DFT results

Crystal, Space group, Theory, Result
Ni7Ti, No. 187, DFT (r2SCAN), CIE L* 82; CIELAB red-green coordinate a* 0.00; CIE 1976 b* coordinate 0.00; chroma (C*ab) 0.00
K2CuCr2O8·2H2O, No. 2, r2SCAN+U, mean atomic volume 12 Å^3/atom
C11H10ClNO3, No. 4, r2SCAN+rVV10, principal component of the electric field gradient at the nitrogen site -7.45 ×10²¹ V/m²; N-site field-gradient asymmetry parameter 0.38; absolute value of the nuclear quadrupole coupling constant of nitrogen 3.68 MHz; maximum nitrogen nuclear quadrupole resonance (NQR) frequency 3.12 MHz; principal component of the electric field gradient at the chlorine site 34.5 ×10²¹ V/m²; Cl-site field-gradient asymmetry parameter 0.13
C2Cs2O6Pt, No. 12, DFT (r2SCAN), mean Bader charge on cesium atoms 0.90 e; mean Bader charge on platinum atoms 0.91 e; mean Bader charge on carbon atoms 2.32 e; mean Bader charge on oxygen atoms -1.23 e
O9Sr4Ta2, No. 176, DFT (r2SCAN), hydrostatic bulk modulus 91.7 GPa
Ga2Ir3Zn2, No. 166, DFT (r2SCAN), single-crystal elastic constant C11 298 GPa; single-crystal elastic constant C12 169 GPa; single-crystal elastic constant C13 122 GPa; single-crystal elastic constant C33 279 GPa; single-crystal elastic constant C44 36.6 GPa; single-crystal elastic constant C14 1.7 GPa
CaCoSi, No. 129, r2SCAN+rVV10, density of states at the Fermi energy 0.48 per eV per atom
Hf2Zn3Zr3, No. 71, DFT (r2SCAN), real part of the dielectric constant at a wavelength of 633 nm 1.8; imaginary part of the relative permittivity at 633 nm 23